Relaxed structures from a DFT study of a Si vacancy near the interface of SiO2 on 4H-SiC(11-20)

They can include metastable forms and reference structures, such as a clean host or a free molecule. Learned potentials proposed many of the starting structures, and made any amorphous part.

A periodic cell (C160H8O114Si211, net moment 2 μB), relaxed in HSE06:
493
Lattice="10.6618 10.0772 0 -10.6618 10.0772 0 0.455 0.5969 26.1351" pbc="T T T"
C -2.56 12.191 0.548
C 8.103 12.19 0.546
C -4.251 9.52 0.622
C 6.415 9.517 0.627
Si -7.866 10.228 0.637
Si 2.799 10.226 0.63
C -7.836 12.152 0.601
C 2.825 12.152 0.595
Si 4.572 5.187 0.744
C -6.116 7.076 0.673
C 4.549 7.074 0.665
Si -4.324 7.62 0.679
Si 6.342 7.618 0.684
Si -2.549 10.286 0.732
Si 8.116 10.285 0.736
Si 4.569 15.265 0.742
Si 1.023 2.634 0.781
C 0.933 4.53 0.798
C -4.329 4.594 0.841
Si -0.741 5.352 0.807
C -0.614 7.221 0.753
C -9.588 9.512 0.764
C 1.076 9.513 0.758
Si 1.022 12.712 0.78
Si -4.333 12.803 0.794
Si 6.329 12.802 0.787
C 0.933 14.607 0.801
Si -0.741 15.428 0.815
C -0.616 17.296 0.761
Si 1.174 7.668 0.9
C -4.326 14.672 0.853
Si 1.17 17.746 0.91
Si 0.124 0.169 2.238
Si -1.643 2.727 2.153
C -3.395 7.107 2.235
C 7.269 7.106 2.245
Si -1.618 7.771 2.245
C -6.992 9.615 2.208
C 3.672 9.614 2.202
C -1.651 9.657 2.242
C 9.013 9.656 2.248
Si -5.218 10.224 2.173
Si 0.123 10.246 2.232
Si 5.447 10.222 2.172
Si -6.966 12.743 2.2
Si 3.695 12.742 2.195
Si -1.644 12.804 2.155
C 0.118 2.054 2.273
C 3.684 4.55 2.26
C -1.637 4.619 2.286
Si -3.414 5.224 2.327
Si 1.911 5.16 2.304
Si -6.948 7.711 2.264
Si 3.718 7.711 2.256
C -5.203 12.113 2.278
C 0.117 12.131 2.271
C 5.458 12.111 2.27
C 3.681 14.627 2.258
C -1.637 14.696 2.294
Si 1.908 15.237 2.308
Si -3.412 15.3 2.342
Si -1.618 17.847 2.256
C 1.983 7.03 2.381
C 1.979 17.108 2.393
C -4.31 9.616 3.734
C 6.354 9.614 3.735
C 2.789 12.135 3.746
C -2.532 12.164 3.733
C 8.13 12.164 3.732
Si 1.01 2.679 3.805
C -4.317 4.571 3.827
C 1.016 4.56 3.832
Si -0.752 5.212 3.819
Si 4.578 5.198 3.8
C -6.055 7.098 3.788
C -0.749 7.113 3.791
C 4.611 7.098 3.78
Si -4.288 7.732 3.776
Si 1.034 7.718 3.829
Si 6.377 7.73 3.786
C -9.638 9.608 3.777
C 1.024 9.608 3.769
Si -7.865 10.243 3.76
Si 2.797 10.243 3.752
Si -2.539 10.271 3.769
Si 8.124 10.271 3.772
C -7.87 12.135 3.752
Si -4.313 12.758 3.801
Si 1.008 12.755 3.803
Si 6.347 12.758 3.792
C -4.314 14.649 3.849
C 1.012 14.637 3.836
Si -0.755 15.29 3.829
Si 4.574 15.276 3.796
C -0.751 17.191 3.807
Si 1.031 17.796 3.842
Si 0.129 0.168 5.318
C 0.125 2.058 5.334
Si -1.648 2.693 5.3
C -1.644 4.58 5.341
C 3.691 4.572 5.334
Si -3.423 5.209 5.346
Si 1.917 5.202 5.348
C -3.414 7.104 5.318
C 1.922 7.097 5.349
C 7.249 7.104 5.338
Si -6.97 7.723 5.32
Si -1.643 7.732 5.321
Si 3.698 7.723 5.308
C -6.977 9.612 5.301
C -1.653 9.623 5.305
C 3.685 9.613 5.292
C 9.01 9.625 5.312
Si -5.202 10.244 5.294
Si 0.128 10.244 5.31
Si 5.46 10.244 5.288
C -5.2 12.138 5.332
C 0.122 12.134 5.331
C 5.457 12.137 5.32
Si -6.978 12.76 5.303
Si -1.65 12.769 5.302
Si 3.679 12.76 5.296
C 3.68 14.65 5.328
Si -1.644 17.812 5.34
C -1.648 14.657 5.351
Si -3.42 15.285 5.377
Si 1.906 15.28 5.355
C 1.913 17.176 5.368
C 4.583 7.099 6.838
C -4.315 9.613 6.836
C 1.016 9.615 6.847
C 6.347 9.618 6.834
Si -7.868 10.243 6.843
Si -2.539 10.246 6.844
Si 2.791 10.247 6.832
Si 8.122 10.254 6.847
C -7.866 12.138 6.841
C -2.54 12.14 6.843
C 2.786 12.141 6.833
C 8.119 12.147 6.842
Si 1.019 2.685 6.869
C -4.318 4.581 6.872
C 1.034 4.573 6.881
Si -0.745 5.209 6.867
Si 4.586 5.205 6.871
C -6.09 7.1 6.854
C -0.749 7.104 6.851
Si -4.31 7.725 6.851
Si 1.025 7.726 6.864
Si 6.351 7.729 6.871
C -9.646 9.616 6.858
Si -4.313 12.764 6.874
Si 1.009 12.763 6.866
Si 6.342 12.771 6.855
C -4.305 14.655 6.926
C 1.011 14.652 6.883
Si -0.76 15.289 6.879
Si 4.565 15.284 6.865
C -0.763 17.186 6.886
Si 1.014 17.805 6.888
C 0.123 2.066 8.407
Si -1.651 2.695 8.385
C -1.64 4.58 8.391
C 3.727 4.569 8.412
Si -3.417 5.21 8.396
Si 1.936 5.207 8.411
C -3.411 7.102 8.379
C 1.916 7.102 8.387
C 7.236 7.108 8.434
Si -6.986 7.721 8.389
Si -1.635 7.725 8.384
Si 3.684 7.727 8.355
C -6.983 9.608 8.38
C -1.648 9.611 8.376
C 3.68 9.618 8.366
C 9.008 9.625 8.386
Si -5.204 10.239 8.382
Si 0.126 10.247 8.386
Si 5.449 10.267 8.359
Si 10.785 10.25 8.395
C -5.201 12.136 8.405
C 0.119 12.14 8.405
C 5.445 12.158 8.385
Si -6.975 12.758 8.381
Si -1.654 12.761 8.388
Si 3.667 12.771 8.373
C -1.648 14.652 8.4
C 3.664 14.658 8.4
Si 1.879 15.286 8.424
C 1.884 17.181 8.427
Si -1.662 17.816 8.422
Si -3.406 15.286 8.477
Si 1.017 2.69 9.947
C -4.307 4.582 9.931
C 1.037 4.576 9.936
Si -0.738 5.209 9.916
C -6.073 7.095 9.9
C -0.731 7.102 9.912
C 4.566 7.091 9.865
Si -4.296 7.719 9.912
Si 1.04 7.729 9.92
Si 6.294 7.791 9.926
C -9.658 9.618 9.934
C -4.316 9.605 9.915
C 1.014 9.621 9.921
C 6.337 9.669 9.891
Si -7.875 10.233 9.917
Si -2.538 10.23 9.913
Si 2.788 10.249 9.904
Si 8.12 10.267 9.914
C -7.876 12.126 9.899
C -2.543 12.118 9.919
C 2.774 12.144 9.898
C 8.116 12.157 9.922
Si 6.338 12.774 9.929
Si 4.576 15.282 9.927
Si 4.638 5.2 9.957
Si -4.308 12.742 9.954
Si 0.995 12.77 9.953
C 0.969 14.66 9.968
Si -0.835 15.286 9.957
C -0.833 17.187 9.991
Si 0.985 17.805 9.966
C -4.195 14.651 10.107
C -1.62 4.584 11.447
C 3.705 4.55 11.439
C -3.374 7.101 11.436
C 1.949 7.102 11.44
Si -6.96 7.706 11.427
Si 3.723 7.716 11.396
C -1.649 9.609 11.445
C 3.69 9.608 11.429
C 9.012 9.663 11.45
Si 5.447 10.278 11.43
Si -6.988 12.745 11.422
Si 3.661 12.764 11.426
C -1.842 14.648 11.448
C -3.405 14.823 11.447
C 0.117 2.087 11.507
Si -1.653 2.7 11.458
Si -3.401 5.208 11.458
Si 1.946 5.208 11.46
Si -1.601 7.727 11.451
C -6.984 9.593 11.451
Si -5.218 10.232 11.451
Si 0.121 10.254 11.462
C -5.218 12.117 11.478
C 0.099 12.157 11.508
C 5.44 12.163 11.47
Si -1.683 12.744 11.459
C 3.683 14.644 11.457
Si 1.911 15.286 11.476
C 1.925 17.178 11.462
Si 0.127 20.345 11.47
Si -1.668 17.865 11.577
Si 6.563 7.767 12.743
C 4.775 7.034 12.792
C -4.163 14.633 12.792
Si 4.685 5.157 12.908
C -6.006 7.031 12.894
Si -4.269 7.729 12.948
C 6.345 9.647 12.925
C -7.921 12.105 12.897
C 2.731 12.108 12.899
Si -0.762 15.301 12.937
C -4.279 4.575 13.011
C 1.1 4.619 13.026
Si -0.694 5.232 12.955
C -0.686 7.111 12.989
Si 1.098 7.74 12.986
C -4.349 9.616 12.981
C 1.014 9.616 12.985
Si -7.89 10.228 12.984
Si -2.567 10.205 12.982
Si 2.779 10.228 12.962
Si 8.101 10.26 12.977
C -2.57 12.093 12.989
C 8.094 12.148 12.993
Si -4.313 12.739 13.012
Si 6.335 12.773 13.024
C 1.048 14.69 13.024
Si 4.596 15.233 12.998
C -0.675 17.183 13.023
Si 1.09 17.819 13.014
C 1.005 19.697 13.002
Si 1.029 2.725 13.051
Si 1.011 12.794 13.053
Si 3.95 7.668 14.302
Si -3.331 15.377 14.345
Si -1.667 2.745 14.436
C 7.302 7.153 14.394
Si -6.79 7.68 14.393
C 3.756 9.509 14.431
Si -7.069 12.68 14.4
Si 3.573 12.661 14.418
Si -1.678 12.79 14.428
C 3.792 4.501 14.514
C -1.603 4.62 14.466
Si -3.363 5.3 14.488
Si 2.045 5.329 14.542
C -3.382 7.158 14.494
C 2.153 7.2 14.468
Si -1.618 7.695 14.513
C -6.938 9.524 14.481
C -1.652 9.546 14.46
C 8.998 9.565 14.454
Si 0.06 10.205 14.492
Si 5.478 10.209 14.52
Si 10.707 10.222 14.502
C 5.364 12.112 14.539
C -1.611 14.67 14.453
C 2.091 17.282 14.53
Si -1.617 17.779 14.521
C 0.076 2.044 14.581
Si -5.206 10.218 14.566
C -5.288 12.117 14.553
C 0.067 12.103 14.585
C 3.717 14.566 14.572
Si 1.979 15.401 14.581
H -2.144 9.925 15.363
H 8.508 9.94 15.359
H 2.886 12.146 15.618
H -7.775 12.209 15.607
O 4.808 7.245 15.658
O -5.885 7.269 15.724
O 3.125 9.46 15.747
O -4.208 15.044 15.675
O -4.228 4.999 15.839
O 1.013 5.071 15.776
O -0.923 6.925 15.83
O 0.623 9.438 15.816
O 6.238 9.45 15.765
O -7.596 9.481 15.787
O -4.447 9.467 15.818
O 5.478 12.759 15.838
O 0.952 15.137 15.809
O 0.569 19.54 15.849
Si -0.595 5.322 15.883
Si 6.337 7.805 15.883
Si 1.858 8.392 15.911
O -2.202 12.408 15.949
O -5.198 12.75 15.86
Si -5.642 14.352 15.928
Si -0.655 15.389 15.893
O -0.972 16.995 15.856
O 0.361 2.443 15.965
Si -4.351 7.823 15.961
O 8.482 12.44 15.963
O 0.338 12.505 15.972
Si 4.992 14.346 15.968
Si 1.794 18.487 15.953
Si -0.939 2.827 16.927
Si -0.975 12.883 16.924
O -0.998 4.446 17.195
O -1.065 14.499 17.194
O 1.718 7.613 17.309
O 1.67 17.7 17.346
O 4.446 4.634 17.381
O -3.712 7.494 17.419
O 6.968 7.483 17.356
O 4.37 14.664 17.409
O -0.939 2.102 18.332
O -0.978 12.155 18.328
Si 1.73 7.792 18.912
Si -3.5 8.115 18.913
Si 7.166 8.093 18.862
Si -6.089 14.368 18.947
Si 1.712 17.89 18.945
O -2.069 8.879 18.981
O 8.597 8.859 18.96
Si 4.548 14.377 18.979
O -4.814 9.028 19.149
O 5.851 9.008 19.1
O -7.386 8.088 19.238
O 3.284 8.085 19.23
O -6.724 12.936 19.247
O 0.602 8.886 19.309
O 3.972 12.932 19.315
O 0.603 19.004 19.333
O -4.536 14.352 19.358
O 6.106 14.416 19.372
O -6.882 10.477 19.613
O 3.795 10.472 19.617
O 3.783 5.365 19.834
O 1.417 6.461 19.787
Si 4.422 9.033 19.845
O 3.742 15.452 19.846
O 1.388 16.57 19.833
Si -1.329 2.14 19.894
Si -6.257 9.042 19.866
Si -1.324 12.195 19.901
Si -0.83 9.206 19.991
Si -0.848 19.297 19.988
O 7.196 7.049 20.09
O -3.456 7.071 20.136
O 7.786 12.575 20.117
Si -7.347 11.849 20.234
O -2.87 12.528 20.166
O 1.717 1.961 20.27
Si 3.324 11.83 20.264
O 1.728 12.036 20.279
O -0.946 10.742 20.438
O 9.659 10.752 20.431
Si 6.88 13.788 20.647
O -0.468 3.212 20.735
Si 2.497 5.712 20.744
O -0.463 13.285 20.716
Si -3.767 13.767 20.654
Si 2.469 15.799 20.771
Si 1.018 2.986 21.304
O 1.802 4.394 21.348
O -2.929 4.878 21.344
Si 1.014 13.058 21.306
O -2.913 14.953 21.315
O -0.928 8.428 21.395
O -6.082 8.669 21.426
O 4.614 8.661 21.405
O 1.78 14.475 21.366
O -0.931 18.523 21.394
Si -3.487 6.366 21.588
Si -3.479 16.439 21.555
O -6.915 11.907 21.786
O 3.737 11.866 21.821
O -4.813 13.326 21.779
O 5.834 13.304 21.754
O 3.035 6.619 21.978
O 3.021 16.693 22.008
O 5.67 6.38 22.143
O -5.004 6.387 22.161
Si -6.261 7.382 22.388
Si 4.416 7.378 22.369
O -2.552 7.027 22.725
Si -5.646 12.302 22.68
Si 5.017 12.293 22.686
O -2.55 17.103 22.695
O 1.032 2.34 22.796
Si -1.669 8.372 22.822
O 1.02 12.41 22.797
Si -1.67 18.447 22.82
O -4.759 11.013 23.016
O 5.91 11.013 23.028
O -2.664 9.595 23.147
O 7.995 9.587 23.157
O -6.277 7.887 23.919
O 4.387 7.883 23.903
Si -3.467 10.746 23.948
O -0.533 8.288 23.977
Si 7.203 10.743 23.957
O -2.582 12.106 23.968
O 8.09 12.102 23.969
O -6.13 12.988 24.047
O 4.542 13.004 24.044
O -0.538 18.358 23.981
O -0.617 3.773 24.079
O -0.623 13.85 24.078
Si 0.866 3.147 24.182
Si 0.86 13.222 24.181
O 2.228 4.035 24.373
O 2.225 14.107 24.368
O -3.064 4.556 24.47
O -3.068 14.636 24.477
Si -2.009 3.303 24.782
Si -2.014 13.382 24.783
Si 3.643 3.667 25.143
Si 3.641 13.747 25.14
Si -6.709 8.343 25.395
Si 3.958 8.341 25.381
Si -0.363 8.977 25.422
O -4.18 10.468 25.405
O 6.486 10.469 25.412
Si -0.365 19.049 25.425
Si -2.893 5.787 25.538
O -3.217 7.405 25.49
O 7.452 7.404 25.496
O -6.796 9.98 25.503
O 3.869 9.978 25.494
O -1.517 10.107 25.55
Si -2.891 15.862 25.548
O 0.772 2.452 25.646
O 4.327 5.087 25.561
O 0.962 9.951 25.553
O 9.145 10.105 25.553
O 0.767 12.531 25.647
O 4.318 15.17 25.559
O 0.96 20.024 25.559
O -1.286 5.642 25.711
O 2.471 7.739 25.717
O -1.283 15.715 25.718
O 2.467 17.816 25.729
H -4.65 12.966 25.763
H 6.014 12.964 25.755
H 1.912 5.528 26.063
H 1.911 15.607 26.066

A periodic cell (C160H8O114Si211, charge -1, net moment 3 μB), relaxed in HSE06:
493
Lattice="10.6618 10.0772 0 -10.6618 10.0772 0 0.455 0.5969 26.1351" pbc="T T T"
C -2.558 12.19 0.542
C 8.104 12.19 0.542
C -4.246 9.519 0.622
C 6.415 9.519 0.621
Si -7.862 10.227 0.635
Si 2.8 10.227 0.634
C -7.835 12.151 0.595
C 2.826 12.151 0.596
Si 4.572 5.186 0.738
C -6.111 7.074 0.667
C 4.55 7.074 0.667
Si -4.319 7.619 0.677
Si 6.343 7.619 0.676
Si -2.545 10.286 0.732
Si 8.117 10.285 0.732
Si 4.572 15.263 0.737
Si 1.024 2.634 0.78
C 0.935 4.529 0.793
C -4.325 4.595 0.837
Si -0.739 5.351 0.806
C -0.612 7.22 0.753
C -9.583 9.512 0.76
C 1.078 9.512 0.76
Si 1.024 12.711 0.78
Si -4.331 12.802 0.785
Si 6.331 12.802 0.785
C 0.935 14.607 0.792
C -4.326 14.672 0.835
Si -0.739 15.428 0.805
C -0.611 17.297 0.752
Si 1.175 7.668 0.905
Si 1.175 17.746 0.904
Si 0.127 0.169 2.235
Si -1.641 2.726 2.151
C -3.39 7.106 2.231
C 7.272 7.106 2.229
Si -1.614 7.77 2.247
C -6.988 9.614 2.203
C 3.674 9.614 2.202
C -1.647 9.656 2.241
C 9.015 9.656 2.24
Si -5.213 10.223 2.171
Si 0.127 10.246 2.234
Si 5.448 10.223 2.17
Si -6.964 12.742 2.196
Si 3.697 12.742 2.196
Si -1.641 12.804 2.152
Si -1.614 17.847 2.246
C 0.12 2.053 2.269
C 3.684 4.549 2.252
C -1.634 4.618 2.282
Si -3.411 5.223 2.325
Si 1.912 5.159 2.302
Si -6.942 7.71 2.259
Si 3.72 7.71 2.26
C -5.201 12.111 2.267
C 0.119 12.13 2.269
C 5.461 12.111 2.266
C 3.684 14.626 2.251
C -1.634 14.695 2.281
Si 1.912 15.236 2.301
Si -3.411 15.3 2.323
C 1.985 7.029 2.383
C 1.986 17.107 2.382
C -4.305 9.614 3.729
C 6.356 9.614 3.728
C -7.869 12.134 3.745
C 2.793 12.134 3.744
C -2.529 12.163 3.727
C 8.133 12.163 3.726
Si 1.013 2.677 3.803
C -4.313 4.569 3.821
C 1.017 4.559 3.826
Si -0.749 5.211 3.818
Si 4.579 5.197 3.792
C -6.047 7.097 3.78
C -0.744 7.112 3.79
C 4.614 7.097 3.78
Si -4.281 7.73 3.774
Si 1.037 7.717 3.834
Si 6.381 7.73 3.773
C -9.633 9.607 3.77
C 1.028 9.607 3.769
Si -7.861 10.242 3.756
Si 2.8 10.242 3.756
Si -2.535 10.271 3.769
Si 8.127 10.27 3.769
Si -4.311 12.757 3.792
Si 1.012 12.755 3.803
Si 6.35 12.756 3.791
C -4.313 14.647 3.818
C 1.018 14.636 3.825
Si -0.75 15.289 3.818
Si 4.579 15.274 3.791
C -0.744 17.19 3.789
Si 1.037 17.794 3.833
Si 0.133 0.166 5.314
C 0.127 2.056 5.329
Si -1.645 2.691 5.298
C -1.644 4.578 5.335
C 3.688 4.572 5.322
Si -3.418 5.206 5.342
Si 1.915 5.2 5.347
C -3.405 7.101 5.312
C 7.256 7.103 5.31
Si -6.96 7.722 5.314
Si -1.637 7.733 5.323
Si 3.702 7.721 5.315
C -6.972 9.611 5.295
C -1.648 9.623 5.303
C 3.689 9.611 5.293
C 9.014 9.623 5.303
Si -5.197 10.243 5.291
Si 0.132 10.244 5.314
Si 5.464 10.242 5.289
C -5.198 12.135 5.319
C 0.127 12.134 5.329
C 5.462 12.135 5.317
Si -6.976 12.759 5.299
Si -1.646 12.77 5.301
Si 3.684 12.758 5.297
C 3.689 14.648 5.32
C -1.641 14.656 5.334
Si -3.418 15.283 5.341
Si 1.915 15.278 5.346
Si -1.636 17.809 5.323
C 1.924 7.097 5.352
C 1.926 17.174 5.351
C -6.073 7.098 6.841
C 4.588 7.099 6.842
Si -4.3 7.725 6.846
Si 6.362 7.724 6.847
C -4.308 9.611 6.83
C 1.02 9.615 6.85
C 6.351 9.615 6.828
Si -7.863 10.244 6.84
Si 2.797 10.243 6.839
Si 8.127 10.248 6.844
Si -2.535 10.25 6.845
C -7.868 12.137 6.834
C -2.536 12.143 6.839
C 2.794 12.138 6.832
C 8.125 12.142 6.837
Si 1.018 2.684 6.867
C -4.307 4.574 6.866
C 1.019 4.573 6.871
Si -0.752 5.208 6.865
Si 4.583 5.202 6.864
C -0.746 7.104 6.854
Si 1.03 7.726 6.873
C -9.64 9.614 6.85
Si -4.314 12.766 6.863
Si 1.016 12.763 6.868
Si 6.348 12.762 6.857
C -4.304 14.654 6.86
C 1.025 14.651 6.871
Si -0.751 15.286 6.868
Si 4.582 15.281 6.857
C -0.744 17.183 6.853
Si 1.03 17.802 6.873
C 0.126 2.064 8.405
Si -1.649 2.687 8.386
C -1.641 4.576 8.391
C 3.678 4.575 8.387
Si -3.415 5.206 8.398
Si 1.914 5.205 8.404
C -3.409 7.1 8.378
C 1.919 7.102 8.397
C 7.255 7.105 8.371
Si -6.965 7.722 8.376
Si -1.636 7.729 8.388
Si 3.697 7.722 8.378
C -6.976 9.608 8.374
C -1.648 9.616 8.378
C 3.683 9.612 8.372
C 9.015 9.619 8.377
Si -5.202 10.242 8.375
Si 0.128 10.249 8.392
Si 5.459 10.246 8.374
C -5.205 12.127 8.389
C 0.125 12.142 8.405
C 5.457 12.141 8.388
Si -6.976 12.764 8.378
Si -1.652 12.771 8.392
Si 3.68 12.761 8.375
C 3.694 14.65 8.386
C -1.637 14.656 8.388
Si -3.409 15.29 8.414
Si 1.92 15.283 8.404
C 1.925 17.179 8.396
Si -1.637 17.805 8.39
Si 0.129 20.325 8.392
C -4.376 14.603 9.808
Si 1.016 2.69 9.95
C -4.302 4.573 9.931
C 1.027 4.577 9.941
Si -0.745 5.207 9.921
Si 4.591 5.207 9.936
C -6.068 7.094 9.896
C -0.738 7.101 9.917
C 4.588 7.099 9.895
Si -4.295 7.725 9.912
Si 1.034 7.728 9.931
Si 6.369 7.711 9.911
C -9.645 9.621 9.927
C -4.315 9.612 9.913
C 1.013 9.618 9.927
C 6.341 9.622 9.904
Si -7.869 10.242 9.914
Si -2.54 10.249 9.916
Si 2.79 10.241 9.914
Si 8.121 10.241 9.918
C -7.874 12.134 9.901
C -2.544 12.137 9.921
C 2.785 12.134 9.899
C 8.119 12.14 9.92
Si -4.314 12.773 9.946
Si 6.343 12.76 9.935
C 1.039 14.655 9.933
Si -0.755 15.292 9.922
Si 4.585 15.278 9.925
C -0.73 17.184 9.911
Si 1.034 17.805 9.929
Si 1.008 12.769 9.953
C -3.38 7.1 11.437
C 7.289 7.263 11.43
Si -6.958 7.711 11.424
Si 3.709 7.711 11.424
C -6.983 9.599 11.449
C -1.655 9.618 11.447
C 3.677 9.602 11.449
C 9.019 9.628 11.446
Si 5.444 10.245 11.449
Si -5.22 10.25 11.448
Si -6.99 12.759 11.432
Si 3.667 12.755 11.43
C 0.114 2.084 11.508
Si -1.659 2.687 11.458
C -1.629 4.576 11.45
C 3.689 4.561 11.457
Si -3.404 5.204 11.461
Si 1.931 5.209 11.476
C 1.93 7.103 11.456
Si -1.611 7.734 11.454
Si 0.12 10.257 11.469
C -5.221 12.134 11.474
C 0.109 12.149 11.508
C 5.443 12.141 11.475
Si -1.677 12.782 11.461
C -1.477 14.608 11.453
C 3.697 14.637 11.456
Si 1.926 15.284 11.476
C 1.932 17.18 11.456
Si -1.605 17.797 11.453
Si 0.124 20.338 11.469
C -6.01 7.032 12.891
C 4.648 7.034 12.893
Si -4.278 7.739 12.945
Si 6.388 7.72 12.944
C -7.927 12.112 12.91
C 2.732 12.111 12.907
C -4.284 4.567 13.012
C 1.079 4.623 13.047
Si -0.711 5.23 12.962
Si 4.601 5.159 12.99
C -0.707 7.111 12.995
Si 1.076 7.743 13.006
C -4.357 9.626 12.98
C 0.998 9.618 13.003
C 6.298 9.633 12.987
Si -7.894 10.233 12.983
Si -2.579 10.228 12.977
Si 2.765 10.232 12.982
Si 8.081 10.219 12.974
C -2.581 12.118 12.99
C 8.082 12.121 12.986
Si -4.336 12.757 13.026
Si 6.328 12.759 13.03
Si 4.598 15.233 12.998
Si -0.72 15.313 12.966
C -0.699 17.194 12.999
Si 1.074 17.82 13.006
C 1.003 19.699 13.002
Si 1.019 2.725 13.058
Si 1.011 12.805 13.054
C 1.091 14.702 13.056
C -4.369 14.575 13.171
Si -1.687 2.729 14.43
Si -6.801 7.68 14.387
Si 3.861 7.683 14.386
Si -7.092 12.678 14.433
Si 3.567 12.674 14.425
Si -1.69 12.817 14.43
C -1.628 4.61 14.468
Si -3.377 5.3 14.485
C -3.4 7.159 14.492
C 2.075 7.211 14.528
C 7.263 7.164 14.498
Si -1.642 7.702 14.514
C -6.945 9.52 14.476
C 3.712 9.527 14.479
C -1.676 9.556 14.456
C 8.988 9.558 14.456
Si 0.032 10.221 14.499
Si 10.695 10.218 14.498
C -1.621 14.692 14.476
Si -3.377 15.379 14.488
C 2.08 17.286 14.526
Si -1.641 17.778 14.513
C 0.058 2.04 14.585
C 3.712 4.502 14.59
Si 1.992 5.329 14.596
Si -5.217 10.219 14.572
Si 5.443 10.223 14.568
C -5.313 12.105 14.565
C 0.057 12.118 14.583
C 5.354 12.121 14.561
C 3.729 14.577 14.584
Si 1.995 15.405 14.592
H -2.17 9.934 15.358
H 8.492 9.935 15.357
H -7.787 12.165 15.631
H 2.875 12.168 15.626
O -5.902 7.265 15.725
O 4.756 7.277 15.728
O 0.953 5.069 15.82
O -0.971 6.925 15.842
O -7.602 9.482 15.784
O -4.461 9.461 15.825
O 3.051 9.49 15.784
O 6.196 9.471 15.823
O -5.159 12.785 15.837
O 0.968 15.146 15.824
O -0.956 17.006 15.841
O -4.228 5.011 15.85
Si -0.651 5.319 15.899
Si 1.783 8.417 15.946
O 0.555 9.468 15.852
O 5.478 12.771 15.857
O -4.213 15.124 15.893
Si -0.642 15.398 15.899
Si 1.786 18.492 15.945
O 0.563 19.548 15.85
O 0.332 2.44 15.973
Si -4.368 7.819 15.96
Si 6.295 7.824 15.958
O -2.202 12.422 15.958
O 8.453 12.421 15.955
O 0.337 12.517 15.97
Si -5.649 14.372 15.965
Si 4.993 14.357 15.976
Si -0.978 2.817 16.925
Si -0.971 12.898 16.924
O -1.065 4.433 17.204
O -1.047 14.513 17.21
O 1.664 7.635 17.346
O 1.669 17.712 17.346
O 4.365 4.586 17.41
O -3.732 7.496 17.426
O 6.929 7.515 17.428
O 4.368 14.675 17.42
O -0.975 2.089 18.332
O -0.967 12.167 18.331
Si 1.717 7.808 18.944
Si -3.509 8.123 18.912
Si 7.152 8.133 18.914
Si 1.718 17.884 18.943
O -2.069 8.874 18.984
O 8.592 8.886 18.989
Si -6.115 14.358 18.971
Si 4.548 14.359 18.982
O -7.372 8.051 19.241
O 3.288 8.053 19.24
O -4.817 9.049 19.156
O 5.844 9.059 19.166
O -6.656 12.894 19.3
O 4 12.896 19.298
O 0.611 8.923 19.351
O -4.559 14.416 19.375
O 6.106 14.41 19.376
O 0.612 18.998 19.351
O -6.946 10.443 19.633
O 3.711 10.445 19.63
O 1.385 6.486 19.827
O 1.388 16.561 19.827
Si -1.341 2.133 19.898
O 3.723 5.326 19.861
Si -6.264 9.03 19.867
Si 4.395 9.034 19.868
Si -1.343 12.211 19.894
O 3.728 15.404 19.873
Si -0.841 9.222 20.001
Si -0.838 19.302 20.003
O -3.473 7.08 20.139
O 7.193 7.087 20.139
O -2.89 12.561 20.134
O 7.773 12.556 20.142
O 1.721 2.004 20.269
Si -7.351 11.832 20.259
Si 3.307 11.832 20.259
O 1.718 12.082 20.27
O -0.988 10.756 20.446
O 9.685 10.759 20.45
Si -3.788 13.788 20.648
O -0.486 3.218 20.729
O -0.489 13.291 20.733
Si 6.876 13.785 20.653
Si 2.459 5.717 20.775
Si 2.458 15.795 20.78
Si 0.994 2.997 21.313
O -2.928 4.879 21.338
Si 0.991 13.074 21.315
O -2.93 14.959 21.335
O 1.744 4.42 21.398
O -0.935 8.438 21.401
O -6.074 8.662 21.427
O 4.579 8.667 21.43
O 1.742 14.497 21.4
O -0.932 18.516 21.403
Si -3.49 6.365 21.586
Si -3.489 16.446 21.583
O -6.927 11.868 21.814
O 3.734 11.868 21.812
O -4.834 13.317 21.761
O 5.825 13.318 21.763
O 3.02 6.618 22.003
O 3.019 16.697 22.008
O -5.005 6.378 22.166
O 5.657 6.384 22.162
Si -6.259 7.377 22.389
Si 4.401 7.378 22.387
O -2.552 7.023 22.723
Si -5.649 12.294 22.682
Si 5.012 12.293 22.683
O -2.552 17.101 22.723
O 1.014 2.328 22.795
Si -1.672 8.369 22.828
O 1.015 12.404 22.797
Si -1.671 18.446 22.828
O -4.75 11.015 23.017
O 5.912 11.015 23.015
O -2.668 9.589 23.155
O 7.995 9.59 23.155
O -6.272 7.886 23.918
O 4.387 7.884 23.917
O -0.532 8.285 23.98
Si -3.461 10.748 23.952
Si 7.201 10.748 23.951
O -2.572 12.104 23.963
O 8.089 12.106 23.962
O -6.124 12.992 24.046
O 4.537 12.99 24.047
O -0.532 18.362 23.98
O -0.617 3.775 24.078
O -0.617 13.851 24.078
Si 0.863 3.142 24.181
Si 0.863 13.218 24.181
O 2.229 4.024 24.364
O 2.229 14.101 24.365
O -3.063 4.558 24.465
O -3.062 14.634 24.464
Si -2.01 3.305 24.78
Si -2.01 13.381 24.78
Si 3.643 3.665 25.141
Si 3.643 13.742 25.142
Si -6.704 8.344 25.393
Si 3.957 8.343 25.393
Si -0.361 8.975 25.424
O -4.176 10.473 25.406
O 6.485 10.475 25.405
Si -0.36 19.053 25.424
Si -2.89 5.787 25.536
O -3.213 7.406 25.486
O 7.448 7.406 25.485
O -6.791 9.98 25.498
O 3.87 9.98 25.497
O -1.515 10.107 25.548
O 9.148 10.107 25.547
Si -2.891 15.865 25.534
O 0.769 2.451 25.645
O 4.322 5.089 25.554
O 0.964 9.951 25.553
O 0.77 12.528 25.646
O 4.323 15.166 25.553
O 0.964 20.028 25.553
O -1.283 5.643 25.707
O 2.47 7.741 25.721
O -1.283 15.721 25.706
O 2.471 17.819 25.721
H -4.644 12.968 25.751
H 6.017 12.969 25.751
H 1.914 5.526 26.058
H 1.914 15.603 26.057
